First-principles data

## m-hafnium dioxide, lead substitutional on hafnium, net spin 0 μB at charge 0 and 1 μB at charge -1
HISS results
remark: one charge is never the lowest (negative U); from an extrapolated curve; such barriers missed their lab check, and real ones can be far lower
classical activation energy for electron capture at charge 0, from the CC diagram: 0.32 eV

## amorphous InGaZnO4 with 6.9 OH groups/nm², C atom (in a molecule with no bond to the surface; bonded to 3 H and N; one of 2 alike) of intact adsorbed SiMe3(NMe2), coverage 0.86 per nm²
r2SCAN on r2SCAN+rVV10 geometries results
remark: one small patch, and a learned potential made the glass; the surface is metastable, as it has a lower form
Bader atomic charge q(C) in the electronic ground state: 0.35 e
final-state Bader charge of C, including the core-hole charge: -0.77 e
adsorbate's uptake of Bader electrons in response to core ionisation (overstates the charge transfer): 0.08
range (max − min) of C 1s shifts over like atoms in the initial-state approximation: 0.12 eV

## orthorhombic BaNi2P4, r2SCAN structure, axes a < b < c
LAK results
ρ₀λ product along a (constant mean free path approximation): 29.0 ×10⁻¹⁶ Ω m²
ρλ along the b axis at constant λ: 17.8 ×10⁻¹⁶ Ω m²
resistivity–mean free path product for transport along c, constant-λ approximation: 29.1 ×10⁻¹⁶ Ω m²
ρλ (constant λ, from direction-averaged σ): 24.0 ×10⁻¹⁶ Ω m²

## amorphous ternary oxide containing indium and gallium in a mole ratio of 1 to 1, Ga atom (bonded to 4 O at 1.81 to 1.86 Å) (the lower in coupling of 2 such), defect-free, quenched sample 2
r2SCAN results
remark: such values missed their lab check; a learned potential made the glass
⁷¹Ga NMR quadrupolar coupling parameter C_Q: -13.3 MHz
electric-field-gradient (EFG) asymmetry η: 0.59

## β-trisilicon tetranitride, aluminum interstitial, charge +3, no free-carrier scattering, 1e20 defects/cm³, averaged over directions
r2SCAN + T-matrix and Boltzmann transport results
remark: this method missed its lab check on dopants that give free carriers; the defect's scattering is probably a little low; this method makes the pure crystal's conductivity far too high
300 K lattice thermal conductivity with phonon MFPs boundary-limited to 20 nm: 20.0 W/m·K
300 K lattice thermal conductivity with phonon MFPs boundary-limited to 100 nm: 42.4 W/m·K
300 K lattice thermal conductivity with phonon MFPs boundary-limited to 1000 nm: 75.9 W/m·K

## near-interface Ge dangling bond backed by three O, GeO2 on Ge(001), 3.7 Å into the amorphous GeO2 from interface 2, total charge 0, reaction: Ge-H + H2O → Ge-OH + H2
HSE06 results
remark: one path at one site in one model; the products have a lower arrangement; not checked against measurements
reverse activation energy: 1.65 eV
energy of reaction (final minus initial state): 0.72 eV

## a free-standing (001) film of 6 cation layers cut from polar orthorhombic (Pca21) HfO2, polar axis c, 1×2 cell, with 2 × (OH⁻ added on the positive face and H⁺ added on the negative face), doped with 2 Dy for Hf and 1 O vacancy per 52 Å² cell, dopants in the middle layers
r2SCAN+rVV10 results
remark: not checked against measurements; the doped film is only metastable
solution energy (taking up bixbyite Dy2O3 and giving off monoclinic HfO2): -0.118 eV per Dy

## Pca2₁ HfO2 with 6.25% Gd on cation sites, compensated by vacancies on 1.56% of O sites, (111) film at +2% biaxial strain, one quasi-random Hf30Gd2O63 cell, single domain, axis 1 the long one and 3 along the polarization as counted from fluorite
r2SCAN+rVV10 results
remark: not checked against measurements
elastic constant C11: 299 GPa
elastic constant C22: 372 GPa
elastic constant C33: 371 GPa
elastic constant C23: 110 GPa
elastic constant C13: 79 GPa
elastic constant C12: 107 GPa